| crystal | space group | system | theory | remark | result | measured |
|---|---|---|---|---|---|---|
| hexagonal CrN | P63/mmc | - | r²SCAN | - | G 199 GPa; modulus of elasticity 478 GPa | CrN (Fm-3m): Young's modulus = 400 GPa (298 K) |
| tetragonal Cd3Se4 | P-421m | - | r²SCAN+rVV10 | - | net magnetization 0.00 μB per atom | - |
| monoclinic O13Pb4Sn2Ta2 | Cm | temperature: 300 | Boltzmann equation in PET-MAD, on a structure that the potential relaxed and DFT didn't | - | relative weight of the Wigner coherence term in κ_lat at 300 K (BTE with an ML interatomic potential) 42.00 %; four-phonon scattering fraction for heat-carrying phonons at 300 K (BTE, MLIP) 12.0 %; Λ at κ_cum/κL = 0.5 (MLP-based phonon BTE, 300 K) 1.7 nm; BTE-calculated a-axis lattice thermal conductivity κL at T = 300 K using a machine learning potential (MLP) 1.24 W/(m·K); b-axis lattice thermal conductivity at 300 K (machine-learned interatomic potential, phonon BTE) 1.59 W/(m·K); lattice thermal conductivity along [001] at 300 K obtained by solving the BTE with MLIP force constants 1.23 W/(m·K) | - |
| monoclinic OSc2Se2 | C2/m | - | r²SCAN+rVV10 | - | G 50 GPa; modulus of elasticity 124 GPa | - |
| β-O2Pb(100) surface | - | - | r²SCAN | - | specific surface energy 0.95 J m⁻² | - |
| cubic IrK2O6V(211) surface | Fm-3m | - | r²SCAN | - | specific surface energy 0.52 J m⁻² | - |
| ReAlSi | I4mm | - | HSE | - | calculated VBM–CBM gap 0.81 eV | - |
| tetragonal Fe2Si2Sr | I4/mmm | - | Meep, on r²SCAN | - | wire-grid PER at 365 nm 25.0 dB; WGP transmittance at 365 nm 65 % | - |
| monoclinic Cd2GeHg2S6 | Cc | temperature: 300 | r²SCAN+rVV10 | - | largest principal value of the r2SCAN BTE lattice thermal conductivity tensor at 300 K 0.71 W/(m·K); κL (avg., isotopically pure, 300 K, r2SCAN-BTE) 0.61 W/(m·K); fractional four-phonon contribution to the inverse lifetime of heat-carrying phonons at 300 K from Boltzmann transport theory at the r2SCAN level 25.5 %; phonon mean free path at 50% cumulative lattice thermal conductivity at 300 K (BTE, r2SCAN) 36.5 nm; lattice thermal conductivity κa at 300 K from r2SCAN BTE calculations 0.68 W/(m·K); κL along b at 300 K (r2SCAN, phonon BTE) 0.47 W/(m·K) | - |
| tetragonal K8Mo7O24Ta | P4/mmm | - | r²SCAN | - | reflectivity difference ΔR between polarisations at λ = 633 nm 32 points; ⟨ε2^inter⟩ (λ = 800–2500 nm) 5.4; average 700–1350 nm optical absorption per particle volume for a small spherical nanoparticle in water 47.9 μm² per μm³; average 400–700 nm optical absorption per particle volume for a small spherical nanoparticle in water 3.6 μm² per μm³ | - |
| BeAl2SiN4 | I-4 | - | HSE | - | calculated smallest valence-to-conduction band separation at the same k-point 4.68 eV | - |
| rock-salt ScS | Fm-3m | (100) surface | r²SCAN | - | specific surface energy 0.59 J m⁻² | - |
| D88 Si3Zr5 | - | - | r²SCAN | - | G 89 GPa; modulus of elasticity 218 GPa | Young's modulus = 220 GPa |
| orthorhombic AgKO14Si4Ta2 | Cmm2 | - | r²SCAN | - | net magnetization 0.00 μB per atom | - |
| tetragonal CoF6MgMn | P42nm | - | r²SCAN+U | - | site magnetic moment (max.) 4.25 Bohr magnetons; magnetic polarization J 0.00 T; energy change from FM to the most stable non-FM ordering -9 meV per magnetic atom | - |
| tetragonal Be2PtS3 | P-4m2 | temperature: 300 | Boltzmann equation in the hybrid HSE06 | - | average κL at 300 K (HSE06, BTE) 56.38 W/(m·K); HSE06 Boltzmann-transport lattice thermal conductivity κl along the poorest-conducting direction at 300 K 15.80 W/(m·K); max-to-min anisotropy ratio of the phonon thermal conductivity at 300 K from HSE06 BTE calculations 4.85; average phonon linewidth-to-frequency ratio at 300 K from the Boltzmann transport equation with HSE06 0.30 %; relative coherence contribution to the lattice thermal conductivity at 300 K (BTE, HSE06) 0.17 % | - |
| rhombohedral AsCuSSi | R3m | - | r²SCANh | without LO-TO splitting | highest-frequency Γ mode without LO–TO splitting 575 cm⁻¹ | - |
| trigonal CsHf2Ni3ScTe6 | P31m | - | r²SCAN | - | calculated density 5.59 g/cc; energy above the convex hull of competing phases -11 meV/atom; cohesive energy of the solid 4.43 eV per atom | - |
| tetragonal Cs2PbSi | P-42c | - | r²SCAN | - | calculated VBM–CBM gap 1.19 eV | - |
| orthorhombic AlCuO5Sr2 | Ima2 | wavelength: 555, thickness: 200 | r²SCAN | - | CIE 1976 colour parameter b* 3; metric chroma (C*) 4; α_sol (flat surface) 73 %; luminous transmittance in daylight (200 nm film) 1 %; spectral width of the hyperbolic region 0.00 eV; reflectivity difference ΔR between polarisations at λ = 555 nm 28 points | - |
| 2H-CSi | P63mc | temperature: 300 | r²SCAN | - | lattice thermal conductivity along [001] at 300 K obtained by solving the BTE with r2SCAN force constants 428.86 W/(m·K) | CSi (6H, P63mc): thermal conductivity = 273 W/(m K) (single crystal, along c, 300 K, semi-insulating) |
| hexagonal C6MoRe2W3 | P-6 | - | r²SCAN | - | average volume per atom 10.2 Å^3/atom | - |
| orthorhombic GeInPSi | Pmn21 | - | r²SCAN+rVV10 | without LO-TO splitting | highest-frequency Γ mode without LO–TO splitting 459 cm⁻¹ | - |
| β-Mg3As2 | P-3m1 | - | r²SCAN+rVV10 | - | bulk modulus K 60 GPa | - |